Computed values

ZrTiPt2Si2 (Pmc21), (010) surface, 7.4 Å film; PBEsol; work function 4.00 eV
ZrIrPtZn(100) surface (I-4m2), 10.2 Å thick film; PBEsol; work function 4.33 eV
CaLa2Ir (R-3m), (11-20) surface, 8.3 Å film; HSE06; work function 2.85 eV
Ag3Al5(110) surface (P4/mmm), 10.1 Å thick film; MVS; work function 4.46 eV
BaGaAl(100) surface (P4/nmm), 6.7 Å thick film; optB88-vdW; work function 3.18 eV
AgP2F12 (P-1), ultrathin sheet, thickness of 2 layers; r2SCAN; work function 9.83 eV
AgInTiS3, (010) film, about 8 Å thick (on the ordered crystal's own axes); HSE06; work function 4.16 eV
Cr2Co(001) surface (I4/mmm), 11.1 Å thick film; optB88-vdW; work function 4.98 eV
Sr2AgGa(010) surface (Amm2), 9.1 Å thick film; r2SCAN+SOC; work function 2.80 eV
CaYCu2Ga4 (Amm2), (110) surface, 8.9 Å film; HSE06; work function 3.25 eV
MnFe2PtNi2 (P4mm), (110) surface, 5.6 Å film; HISS (remark: not the ground state); work function 4.46 eV
Co2AlSi(110) surface (Fm-3m), 3.9 Å thick film; HSE06 (remark: doubtful); work function 4.46 eV
TaPt2 (I4/mmm), (001) surface, 4.2 Å film; HSEsol (remark: doubtful); work function 5.51 eV
TiAgAl2 (P4mm), (110) surface, 10.5 Å film; rev-vdW-DF2; work function 4.27 eV
Ca2Pd6Ge3 (P-62m), (10-10) surface, 6.3 Å film; PBEsol; work function 3.45 eV
CrP4 (chromium tetraphosphide), thin (001)-oriented layer, with a thickness of about 11 Å; vdW-DF-cx; work function 5.31 eV
CoCuSnBi(11-20) surface (P3m1), 4.1 Å thick film; r2SCAN; work function 4.33 eV
Hf5Fe4Zn(110) surface (P4/mmm), 8.8 Å thick film; vdW-DF3-opt1; work function 4.45 eV
Ag7Cu2(100) surface (P-1), 19.2 Å thick film; r2SCAN (remark: doubtful: a label or description may not fit the structure that was computed); work function 4.13 eV
Nb4SbSe8 (F-43m), (001) surface, 15.8 Å film; HISS; work function 5.01 eV
InSn2, thin (001)-oriented layer, ≈7 Å thick, Sn → Sb substitution at the outermost Sn sites; r2SCAN; work function 4.59 eV
IrNi(001) surface (I4_1/amd), 5.6 Å thick film; PBEsol; work function 5.44 eV
AuCuIn4(101) surface (P4/mmm), 3.7 Å thick film; r2SCAN (remark: doubtful); work function 3.99 eV
VCo3(0001) surface (R-3m), 19.9 Å thick film; PBEsol (remark: doubtful); work function 5.14 eV
BaMg5Au2 (Immm), (010) surface, 12.4 Å film; PBEsol; work function 3.16 eV
Mg4IrCu2, thin (0001)-oriented layer, ca. 14 Å thick, in the ordered crystal's own setting; v2-sregTM; work function 3.44 eV
Ti2Co (I4/mmm), (100) surface, 11.8 Å film; r2SCAN (remark: doubtful); work function 3.64 eV
SrPtAuAl5 (Imm2), (100) surface, 6.2 Å film; r2SCAN+D3(BJ)-ATM; work function 3.98 eV
SrSnS2(100) surface (Pmn2_1), 6.2 Å thick film; PBEsol (remark: doubtful); work function 3.40 eV
BaRh2Ge2(101) surface (I4/mmm), 3.9 Å thick film; BEEF-vdW; work function 4.40 eV
Y5Cu4Al(110) surface (P4/mmm), 7.3 Å thick film; r2SCAN; work function 3.33 eV
NbRu2NiAl2(010) surface (Amm2), 8.4 Å thick film; PBEsol; work function 4.70 eV